Computed values

Sn4Hg2Se5Te [P3m1, no. 156]; r2SCAN meta-GGA; D(E) averaged from about 0.4 eV below to about 0.4 eV above EF 0.334 states/eV per atom
NiCu4 [P42/m]; SCAN; D(E) averaged from about 0.4 eV below to about 0.4 eV above EF 0.480 states/eV per atom
CrZr2NbN4 [I-4m2], spins alternating (001) planes; DFT (PBEsol); D(E) averaged from about 0.4 eV below to about 0.4 eV above EF 0.394 states/eV per atom; maximum local spin moment 2.624 μB; energy difference ΔE relative to the ferromagnetically initialised solution -51.59 meV per Cr atom
intermetallic NbVIr10 [C2/m, no. 12], cell parameters taken from ZrNbIr10; r²SCAN+SOC; D(E) averaged from about 0.4 eV below to about 0.4 eV above EF 0.718 states/eV per atom